Computed values

Task: estimate the B3LYP-D4/C-PCM result for the first intermediate in the aqueous cleavage of the Si-O bond of Si(CH3)F2-OSiH3 (a cluster model of a low-k organosilicate) by HF (3 further explicit waters, etchant at 1 mol/L, associative path; at this point: adduct).
Answer: Si-O distance (bond to the leaving group) 1.687 Å

Task: estimate the B3LYP-D4/C-PCM result for the second intermediate in the aqueous cleavage of the Si-O bond of Si(NH2)3-OSiH3 (a cluster model of silicon oxynitride) by H2F3⁻ (3 further explicit waters, etchant at 1 mol/L, associative path; at this point: adduct).
Answer: Si-O distance (bond to the leaving group) 1.656 Å, Si-F distance (new bond) 1.708 Å and angle between the new bond and the bond to the leaving group 93 degrees

Task: estimate the B3LYP-D4/C-PCM result for the aqueous first transition state of Si-O bond cleavage by anionic H₂PO₄⁻ in Si(CH₃)₂(OH)-OSiH₃, an OSG low-k cluster model (3 further explicit waters, etchant at 1 mol/L, associative path; at this point: Si-O forms and H transfer).
Answer: Si-O distance (bond to the leaving group) 1.802 Å, magnitude of the imaginary frequency 211 cm-1, Si-O distance (forming bond) 1.892 Å and angle between the forming bond and the bond to the leaving group 168 degrees

Q: What does B3LYP-D4/C-PCM give for the intermediate in the aqueous cleavage of the Si-O bond of Si(OH)3-OB(OH)2 (a cluster model of borosilicate glass) by H2F3⁻ (3 further explicit waters, etchant at 1 mol/L, associative path; at this point: adduct)?
A: The Si-O distance (bond to the leaving group) is 1.731 Å, the Si-F distance (new bond) is 1.748 Å and the angle between the new bond and the bond to the leaving group is 178 degrees.

Task: estimate the B3LYP-D4/C-PCM result for the second intermediate in the aqueous cleavage of the Si-O bond of SiF-O at a corner of the prism Si6O9, on the edge between its two triangles, whose other corners bear H (a cluster model of SiO2) by water (3 further explicit waters, in pure water, associative path; at this point: adduct).
Answer: Si-O distance (bond to the leaving group) 1.674 Å

Q: What does B3LYP-D4/C-PCM give for the first intermediate in the aqueous cleavage of the Si-O bond of Si(OH)3-OSi(CH3)3 (a cluster model of a silylated oxide or low-k film) by water (helped by H3PO4) (3 further explicit waters, etchant at 1 mol/L, associative path; at this point: adduct)?
A: The Si-O distance (bond to the leaving group) is 1.662 Å.

Task: estimate the B3LYP-D4/C-PCM result for the first transition state in the aqueous cleavage of the Si-O bond of Si(OH)3-OAl(OH)3⁻ (a cluster model of a silicate of Al) by water (helped by H3PO4) (3 further explicit waters, etchant at 1 mol/L, associative path; at this point: Si-O forms and H transfer).
Answer: Si-O distance (bond to the leaving group) 1.682 Å, magnitude of the imaginary frequency 611 cm-1, Si-O distance (forming bond) 1.979 Å and angle between the forming bond and the bond to the leaving group 87 degrees

Q: What does B3LYP-D4/C-PCM give for the first transition state in the aqueous cleavage of the Si-O bond of Si(OSiH3)3-OH (a cluster model of SiO2) by water (helped by H2PO4⁻) (3 further explicit waters, etchant at 1 mol/L, associative path; at this point: Si-O forms)?
A: The Si-O distance (bond to the leaving group) is 1.667 Å, the magnitude of the imaginary frequency is 99 cm-1, the Si-O distance (forming bond) is 2.330 Å and the angle between the forming bond and the bond to the leaving group is 80 degrees.